[RPBE//rev-vdW-DF2] decomposition of adsorbed CHC(O)NC to adsorbed CNCO and adsorbed CH on the Ru(10-15) surface (remark: not checked against measurements): reaction energy (each species adsorbed separately) = -0.73 eV
[harmonic transition-state theory on optB88-vdW//rev-vdW-DF2] reaction Ti(N(CH3)2)N* → TiN* + N(CH3)2* on N/Ti-terminated TiN(100) (remark: the same calculation in rev-vdW-DF2 missed its lab check on barriers): log10 of the forward rate constant in s⁻¹ (200 °C) = -6.4, log10 of the forward rate constant in s⁻¹ (300 °C) = -3.0, log10 of the forward rate constant in s⁻¹ (400 °C) = -0.6, log10 of the backward rate constant in s⁻¹ (300 °C, per site at unit coverages) = 6.7
[r2SCAN-D4//ωB97X-D3(BJ)] the gas-phase dissociative electron attachment e⁻ + PO(OMe)2 → PO(OMe)⁻ + OCH3 (remark: not checked against measurements): thermochemical threshold energy at 0 K = 1.53 eV
[ωB97M-V//ωB97X-D3(BJ)] gas-phase dissociative ionization e⁻ + dmbd → CH3CCH2⁺ + CH3CCH2 + 2 e⁻, parent molecule: 2,3-dimethyl-1,3-butadiene: thermochemical threshold energy at 0 K = 11.95 eV
[r2SCAN meta-GGA] indium-doped ZrO2 in the polar Pca2_1 phase, In on 6.25% of cation sites with compensating V_O on 1.56% of O sites, (001) thin film under -2% epitaxial strain, equal biaxial, one Zr30In2O63 SQS supercell, single-domain, Cartesian 1 along the longest lattice vector of the polar cell, 3 along +P with fluorite as the zero of polarization (remark: not checked against measurements; functionals disagree widely): piezoelectric constant e33 = -0.53 C/m²
[RPBE] ScRh3 [Pm-3m] (remark: not checked against measurements): product ρλ of resistivity and mean free path (constant mean free path) = 7.61 ×10⁻¹⁶ Ω m²
[HSE06 on r2SCAN geometries] added ruthenium atom in amorphous SiOₓ at x = 1.5, lowest-energy site per supercell, averaged over supercells (remark: not checked against measurements; the glass is a bond-switching model): transition level above valence band (+2/+1) = 0.15 eV, transition level above valence band (+1/0) = 0.85 eV, transition level above valence band (0/-1) = 3.01 eV
[RPBE-D3//r2SCAN+rVV10] AlMe2Cl adsorbed on bare hexagonal La2O3(0001), associative (non-dissociative) adsorption at 0.83 nm⁻² (remark: not checked against measurements): adsorption energy (against half a free [AlMe2Cl]2 molecule) = -1.69 eV